DFT results

IrAg3 (space group #65), in the IrRh3 lattice / vdW-DF3-opt2 / density of states within about 0.2 eV of the Fermi energy 0.584 states/eV per atom / average Fermi velocity 4.974 10⁵ m/s
Nb2Cu (space group #11) / r²SCAN / density of states within about 0.2 eV of the Fermi energy 0.785 states/eV per atom
K3NaN4I2 (space group #8) / r²SCAN / density of states within about 0.2 eV of the Fermi energy 0.606 states/eV per atom
ordered ZnS0.75Se0.25 (space group #139) / GGA-PBEsol / density of states within about 0.2 eV of the Fermi energy 0.265 states/eV per atom
Hf2TiSe3Te3 (space group #156), [11-20] axis strained by +4.5%, remaining dimensions unchanged / r2SCAN+D3(BJ)+SOC / density of states within about 0.2 eV of the Fermi energy 0.212 states/eV per atom
Ti4C2SbP (space group #187) / SCAN / density of states within about 0.2 eV of the Fermi energy 0.474 states/eV per atom
PtZn3 (space group #194) / DFT-LDA / density of states within about 0.2 eV of the Fermi energy 0.306 states/eV per atom
ScGe2 (space group #63), (001) biaxial strain, ε_∥ = +2%, ε_⊥ = 0 / r2SCAN+D3(BJ) / density of states within about 0.2 eV of the Fermi energy 0.397 states/eV per atom / energy relative to the unstrained structure 8.600 meV/atom / average of the two in-plane principal stresses (tension taken as positive) 3.636 GPa
Sc2RuIn (space group P4/mmm), at 6 GPa / LDA+SOC / density of states within about 0.2 eV of the Fermi energy 0.374 states/eV per atom / average Fermi velocity 5.269 10⁵ m/s
Hf2CN (space group #141) / TM / density of states within about 0.2 eV of the Fermi energy 0.212 states/eV per atom
WVC2 (space group Pmm2) / r²SCAN / density of states within about 0.2 eV of the Fermi energy 0.725 states/eV per atom / average Fermi velocity 3.010 10⁵ m/s
Mn3ZnC (space group #221), (110) biaxial strain, ε_∥ = +2.4%, ε_⊥ = 0 / GGA-PBEsol / density of states within about 0.2 eV of the Fermi energy 0.720 states/eV per atom / degree of spin polarisation around E_F -20.41 % / maximum site-projected spin moment 2.181 Bohr magnetons / average of the two in-plane principal stresses (tension taken as positive) 6.049 GPa [expt.: unstrained Mn3ZnC (cubic, Pm-3m): ordered moment 1.6 μB (for Mn, ferromagnetic cubic phase, between 233 K and 380 K)]
YCu5Te (space group #123) / GGA-PBEsol / density of states within about 0.2 eV of the Fermi energy 0.465 states/eV per atom / elastic modulus C11 91.63 GPa / elastic modulus C12 86.25 GPa / elastic modulus C13 79.30 GPa / elastic modulus C33 136.7 GPa / elastic modulus C44 -10.57 GPa
Sn2S (space group #194) / GGA-PBEsol / density of states within about 0.2 eV of the Fermi energy 0.387 states/eV per atom
YZrC2 (space group #123) / OFR2 / density of states within about 0.2 eV of the Fermi energy 0.438 states/eV per atom / average Fermi velocity 6.106 10⁵ m/s
LaCuAl5 (space group #123) / HSE / density of states within about 0.2 eV of the Fermi energy 0.288 states/eV per atom
VMoSi3Ge (space group #8), +1.5% (100) biaxial strain / r²SCAN / density of states within about 0.2 eV of the Fermi energy 0.348 states/eV per atom / energy relative to the unstrained structure 7.567 meV/atom / average of the two in-plane principal stresses (tension taken as positive) 5.872 GPa
YRhPtPd (space group #47), in the ScRhPtPd lattice / mBEEF / density of states within about 0.2 eV of the Fermi energy 0.873 states/eV per atom / average Fermi velocity 4.063 10⁵ m/s
Sc2SnTe4 (space group #65) / WC / density of states within about 0.2 eV of the Fermi energy 0.399 states/eV per atom
D022 TaPd3 (space group I4/mmm), +3.6% uniaxial strain along [100], other dimensions held / HSE / density of states within about 0.2 eV of the Fermi energy 0.286 states/eV per atom / average Fermi velocity 6.638 10⁵ m/s / energy relative to the unstrained structure 17.75 meV/atom / uniaxial stress σ (positive in tension) 10.04 GPa
ScZr3 (space group #123) / AM05 / density of states within about 0.2 eV of the Fermi energy 1.506 states/eV per atom / average Fermi velocity 2.639 10⁵ m/s
VNbMoP3 (space group #146), -1.6% (0001) biaxial strain / SOGGA / density of states within about 0.2 eV of the Fermi energy 0.477 states/eV per atom / energy relative to the unstrained structure 6.789 meV/atom / average of the two in-plane principal stresses (tension taken as positive) -4.824 GPa
ZrRuCoGa (space group #216) / r2SCAN-L / density of states within about 0.2 eV of the Fermi energy 0.130 states/eV per atom
HfMoCN (space group Pmn21) / r²SCAN / density of states within about 0.2 eV of the Fermi energy 0.532 states/eV per atom
TaNbCu3Al3 (space group #99), (001) biaxial strain, ε_∥ = +3%, ε_⊥ = 0 / r²SCAN / density of states within about 0.2 eV of the Fermi energy 0.508 states/eV per atom / energy relative to the unstrained structure 25.70 meV/atom / average of the two in-plane principal stresses (tension taken as positive) 8.705 GPa
Ti3Mo4 (space group #166) / DFT-LDA / density of states within about 0.2 eV of the Fermi energy 1.221 states/eV per atom
Zr2TaSiC4 (space group #156) / SCAN / density of states within about 0.2 eV of the Fermi energy 0.385 states/eV per atom
VPtGa (space group #189) / BEEF-vdW / density of states within about 0.2 eV of the Fermi energy 0.988 states/eV per atom / degree of spin polarisation around E_F 33.11 % / maximum site-projected spin moment 0.607 Bohr magnetons
ordered YTe0.5Se0.5 (space group #99), in the In2TeSe lattice / optB88-vdW / density of states within about 0.2 eV of the Fermi energy 0.608 states/eV per atom / average Fermi velocity 4.643 10⁵ m/s
TiRhPtAu (space group #47) / GGA-PBEsol (remark: doubtful: the average over energy may be far from the value at the Fermi level itself, and can even change the other way) / density of states within about 0.2 eV of the Fermi energy 0.397 states/eV per atom
YWO4 (space group #65), in the ScWO4 lattice / GGA-PBEsol / density of states within about 0.2 eV of the Fermi energy 0.258 states/eV per atom
PdTe5 (space group #65), at a pressure of 1.5 GPa / r2SCAN+rVV10 (remark: doubtful) / density of states within about 0.2 eV of the Fermi energy 0.344 states/eV per atom